- VMoSb4 (space group Cm): r²SCAN density of states within about 0.4 eV of the Fermi energy 0.480 states/eV per atom